crystal & case & method & remark & result \\
\hline
gaseous Rh(CO)3 & name: tricarbonylrhodium & PBE0-D3(BJ)//ωB97X-D3(BJ) & not checked against measurements & vertical ionization energy 7.90 eV; adiabatic ionization energy 7.52 eV; vertical electron affinity 1.66 eV; adiabatic electron affinity 2.31 eV; anion vertical detachment energy 3.00 eV \\
gaseous RhOI & name: iodooxorhodium & B2GP-PLYP-D3(BJ)//ωB97X-D3(BJ) & not checked against measurements & vertical ionization energy 9.35 eV; adiabatic electron affinity 2.78 eV \\
gaseous AlMe(O2CH) & name: (formato)(methyl)aluminium & B2GP-PLYP-D3(BJ)//ωB97X-D3(BJ) & not checked against measurements & vertical ionization energy 7.34 eV; adiabatic ionization energy 6.28 eV; vertical electron affinity 0.48 eV; adiabatic electron affinity (the anion is rearranged) 1.09 eV; anion vertical detachment energy (the anion is rearranged) 2.03 eV \\
gaseous SnMeBr & name: bromo(methyl)tin & ωB97M-V//ωB97X-D3(BJ) & not checked against measurements & vertical ionization energy 8.71 eV; adiabatic ionization energy 8.44 eV; vertical electron affinity 1.08 eV; adiabatic electron affinity 1.26 eV; anion vertical detachment energy 1.34 eV \\
gaseous InMe2(OAc) & name: (acetato)dimethylindium & r2SCAN-D4//ωB97X-D3(BJ) & not checked against measurements & vertical ionization energy 9.21 eV; adiabatic ionization energy 8.37 eV; adiabatic electron affinity (the anion is rearranged) 0.32 eV; anion vertical detachment energy (the anion is rearranged) 1.78 eV \\
gaseous Sn(tBu) & name: (tert-butyl)tin & PBE0-D3(BJ)//ωB97X-D3(BJ) & not checked against measurements & vertical ionization energy 6.58 eV; adiabatic ionization energy 6.48 eV; vertical electron affinity 0.99 eV; adiabatic electron affinity 1.11 eV; anion vertical detachment energy 1.12 eV \\
gaseous Bi(OH)2 & name: dihydroxobismuth & ωB97M-V//ωB97X-D3(BJ) & not checked against measurements & vertical ionization energy 7.93 eV; adiabatic ionization energy 7.53 eV; vertical electron affinity 1.09 eV; adiabatic electron affinity 1.36 eV; anion vertical detachment energy 1.54 eV \\
gaseous HfF4(NH3) & name: amminetetrafluorohafnium & B2GP-PLYP-D3(BJ)//ωB97X-D3(BJ) & not checked against measurements & vertical ionization energy 13.13 eV; adiabatic ionization energy (the cation is in loosely held pieces) 10.49 eV \\
gaseous TeCl(SMe) & name: chloro(methanethiolato)tellurium & ωB97M-V//ωB97X-D3(BJ) & not checked against measurements & vertical ionization energy 8.57 eV; adiabatic ionization energy 8.33 eV; vertical electron affinity 0.51 eV; adiabatic electron affinity 1.82 eV \\
gaseous WO2(NH2)2 & name: diamidodioxotungsten & PBE0-D3(BJ)//ωB97X-D3(BJ) & not checked against measurements & vertical ionization energy 9.78 eV; adiabatic ionization energy 9.74 eV; adiabatic electron affinity 0.58 eV; anion vertical detachment energy 2.07 eV \\
gaseous c-C5F8 & name: octafluorocyclopentene & B2GP-PLYP-D3(BJ)//ωB97X-D3(BJ) & - & vertical ionization energy 11.61 eV; adiabatic ionization energy 11.08 eV; adiabatic electron affinity 0.81 eV \\
gaseous GaF(NH2) & name: amidofluorogallium & r2SCAN-D4//ωB97X-D3(BJ) & not checked against measurements & vertical ionization energy 9.21 eV; adiabatic ionization energy 7.99 eV; vertical electron affinity 1.54 eV; adiabatic electron affinity 1.98 eV; anion vertical detachment energy 2.33 eV \\
gaseous AlCl2(PH3) & name: dichloro(phosphine)aluminium & CCSD(T)//ωB97X-D3(BJ) & not checked against measurements & vertical ionization energy 7.40 eV; adiabatic ionization energy 6.24 eV; vertical electron affinity 1.07 eV; adiabatic electron affinity (the anion is in loosely held pieces) 1.99 eV; anion vertical detachment energy (the anion is in loosely held pieces) 3.04 eV \\
gaseous PtHMe3 & name: hydridotrimethylplatinum & B2GP-PLYP-D3(BJ)//ωB97X-D3(BJ) & not checked against measurements & vertical ionization energy 8.31 eV; adiabatic ionization energy 7.73 eV; vertical electron affinity 0.44 eV; adiabatic electron affinity 1.41 eV; anion vertical detachment energy 2.40 eV \\
gaseous IrCp(CO)(SMe2) & name: carbonyl(cyclopentadienyl)(dimethyl sulfide)iridium & ωB97M-V//ωB97X-D3(BJ) & not checked against measurements & vertical ionization energy 6.57 eV; adiabatic ionization energy 6.27 eV \\
gaseous Ni(CO)2(py) & name: dicarbonyl(pyridine)nickel & B2GP-PLYP-D3(BJ)//ωB97X-D3(BJ) & not checked against measurements; the double hybrid and the other functionals disagree & vertical ionization energy 8.46 eV; adiabatic ionization energy 8.00 eV \\
gaseous SiMe2(iBu) & name: isobutyldimethylsilicon & B2GP-PLYP-D3(BJ)//ωB97X-D3(BJ) & not checked against measurements & vertical ionization energy 7.02 eV; adiabatic ionization energy 5.92 eV; vertical electron affinity 0.25 eV; anion vertical detachment energy 1.40 eV \\
gaseous thd & name: the neutral radical of the 2,2,6,6-tetramethyl-3,5-heptanedionato ligand & PBE0-D3(BJ)//ωB97X-D3(BJ) & not checked against measurements & vertical ionization energy 8.86 eV; adiabatic ionization energy (the cation is rearranged) 6.10 eV; vertical electron affinity 2.27 eV; anion vertical detachment energy 3.07 eV \\
gaseous Ru(acac)2(CO) & name: bis(acetylacetonato)(carbonyl)ruthenium & B2GP-PLYP-D3(BJ)//ωB97X-D3(BJ) & not checked against measurements & vertical ionization energy 7.28 eV; adiabatic ionization energy 7.00 eV; adiabatic electron affinity 1.17 eV; anion vertical detachment energy 2.29 eV \\
gaseous As(SH)2 & name: bis(sulfanyl)arsenic & CCSD(T)//ωB97X-D3(BJ) & not checked against measurements & vertical ionization energy 7.51 eV; adiabatic ionization energy 7.42 eV; vertical electron affinity 1.04 eV; adiabatic electron affinity 1.78 eV; anion vertical detachment energy 2.06 eV \\
gaseous GeCl3(NC4H8) & name: trichloro(pyrrolidino)germane & PBE0-D3(BJ)//ωB97X-D3(BJ) & not checked against measurements & vertical ionization energy 8.89 eV; adiabatic ionization energy 8.00 eV; adiabatic electron affinity 1.43 eV; anion vertical detachment energy 3.11 eV \\
gaseous Sn(tBu)(NMe2)3 & name: (tert-butyl)tris(dimethylamido)tin & ωB97M-V//ωB97X-D3(BJ) & not checked against measurements & vertical ionization energy 7.44 eV; adiabatic ionization energy 6.90 eV; adiabatic electron affinity 0.10 eV; anion vertical detachment energy 1.30 eV \\
gaseous CHClBr2 & name: dibromochloromethane & CCSD(T)//ωB97X-D3(BJ) & - & vertical ionization energy 10.60 eV \\
gaseous SiH2F(NsBu2) & name: (di-sec-butylamino)fluorosilane & ωB97M-V//ωB97X-D3(BJ) & not checked against measurements & vertical ionization energy 8.47 eV; adiabatic ionization energy 7.98 eV \\
gaseous BCl2(NH3) & name: amminedichloroboron & PBE0-D3(BJ)//ωB97X-D3(BJ) & not checked against measurements & vertical ionization energy 6.90 eV; adiabatic ionization energy 5.65 eV; vertical electron affinity 0.22 eV; adiabatic electron affinity (the anion is in loosely held pieces) 0.25 eV; anion vertical detachment energy (the anion is in loosely held pieces) 2.22 eV \\
gaseous RuCp(CO) & name: carbonyl(cyclopentadienyl)ruthenium & B2GP-PLYP-D3(BJ)//ωB97X-D3(BJ) & not checked against measurements & vertical ionization energy 6.52 eV; adiabatic ionization energy 6.37 eV; vertical electron affinity 1.10 eV; adiabatic electron affinity 1.39 eV \\
gaseous WOCl4 & name: tetrachlorooxotungsten & B2GP-PLYP-D3(BJ)//ωB97X-D3(BJ) & not checked against measurements & vertical ionization energy 10.86 eV; adiabatic ionization energy 10.31 eV; vertical electron affinity 3.27 eV; adiabatic electron affinity 3.51 eV; anion vertical detachment energy 3.68 eV \\
gaseous SnMeF2 & name: difluoro(methyl)tin & r2SCAN-D4//ωB97X-D3(BJ) & not checked against measurements & vertical ionization energy 9.30 eV; adiabatic ionization energy 8.43 eV; vertical electron affinity 2.17 eV; adiabatic electron affinity 2.72 eV; anion vertical detachment energy 2.97 eV \\
gaseous AlCp & name: (cyclopentadienyl)aluminium & ωB97M-V//ωB97X-D3(BJ) & not checked against measurements & vertical ionization energy 8.07 eV; adiabatic ionization energy 7.69 eV \\
gaseous VMe & name: methylvanadium & CCSD(T)//ωB97X-D3(BJ) & not checked against measurements & vertical ionization energy 6.79 eV; vertical electron affinity 0.75 eV; adiabatic electron affinity 0.78 eV; anion vertical detachment energy 0.79 eV \\
gaseous ZrOCl2 & name: dichlorooxozirconium & B2GP-PLYP-D3(BJ)//ωB97X-D3(BJ) & not checked against measurements & vertical ionization energy 11.69 eV; adiabatic ionization energy 10.80 eV; vertical electron affinity 1.84 eV; adiabatic electron affinity 2.03 eV; anion vertical detachment energy 2.10 eV \\
gaseous Co(CO)2(NO) & name: dicarbonyl(nitrosyl)cobalt & PBE0-D3(BJ)//ωB97X-D3(BJ) & not a one-electron transition, so may not be a spectrum's first strong band & vertical ionization energy 8.01 eV \\